DFT results

According to HSE06 hybrid DFT, a substitutional P impurity at the Se site in stannite Cu2CdSnSe4 (on 1 of 16 sublattice sites) (remark: doubtful: it includes the strain energy of another functional's geometry) has a ΔE_sub of 1.61 eV.
According to optB88-vdW, a substitutional Sb impurity at the Hf site in Hf2Ge (No. 140) (on 1 of 16 sublattice sites) (remark: doubtful: it includes the strain energy of another functional's geometry) has a ΔE_sub of 2.21 eV.
At the MACE-MPA-0+D3(BJ) (machine-learned potential) level, a substitutional Ge impurity at the Se site in cinnabar-type HgSe (on 1 of 12 sublattice sites) shows a ΔE_sub of 1.38 eV.
According to r2SCAN meta-GGA, a substitutional As impurity at the P site (site 1 of 2) in Al3P2Sb (No. 156) (on 1 of 18 sublattice sites) has a ΔE_sub of 0.13 eV.
At the r2SCAN meta-GGA level, a substitutional Ag impurity at the Pt site in Mg4Pt2PdAu (No. 166) (on 1 of 8 sublattice sites) shows a ΔE_sub of 1.40 eV.
At the MACE-MPA-0 (machine-learned potential) level, a substitutional Li impurity at the Pd site (site 3 of 3) in Y3Pd2Cu (No. 164) (on 1 of 12 sublattice sites) shows a ΔE_sub of 1.79 eV.
According to MACE-MPA-0 (machine-learned potential), a substitutional Co impurity at the Cu site (site 2 of 2) in Zr2PdNiCu2In2 (No. 115) (on 1 of 8 sublattice sites) has a ΔE_sub of 0.24 eV.
At the HSE06 hybrid DFT level, Y substituting for La in LaScB2O6 (R-3) (1 in 4) shows a ΔE_sub of 0.02 eV.
At the SevenNet-l3i5 (machine-learned potential) level, a substitutional Ni impurity at the Zn site in zinc-blende ZnS (No. 216) (on 1 of 16 sublattice sites) shows a ΔE_sub of 1.65 eV.
At the HSE06 hybrid DFT level, Cd substituting for Mg in Ca2MgZn3 (P63/mmc) (1 in 6) shows a ΔE_sub of -0.39 eV.
At the MACE-MPA-0+D3(BJ) (machine-learned potential) level, Cd substituting for Hg (site 1 of 2) in Hg3ZnTe4 (I-42m) (1 in 12) shows a ΔE_sub of -0.52 eV.
According to PET-OMAD-S (machine-learned potential), Ga substituting for In in Cu2In (Fd-3m) (1 in 8) has a ΔE_sub of 0.10 eV.
At the HSE06 hybrid DFT level, a substitutional Bi impurity at the Te site (site 3 of 4) in Nb2MoSe2Te4 (No. 156) (on 1 of 16 sublattice sites) (remark: doubtful: it includes the strain energy of another functional's geometry) shows a ΔE_sub of 0.93 eV.
According to PET-OMat-S (machine-learned potential), a substitutional Pt impurity at the Pd site (next to 6 Sn and 3 Y) in YPdSn (No. 157) (on 1 of 9 sublattice sites) has a ΔE_sub of -0.32 eV.
At the r2SCAN meta-GGA level, a substitutional Zr impurity at the Ti site (site 2 of 3) in Ti5MoCo4 (No. 123) (on 1 of 20 sublattice sites) shows a ΔE_sub of 0.45 eV.
According to DFT-LDA, a substitutional Si impurity at the P site (site 4 of 4) in InAl2BP4 (No. 6) (on 1 of 16 sublattice sites) (remark: doubtful: it includes the strain energy of another functional's geometry) has a ΔE_sub of 0.93 eV.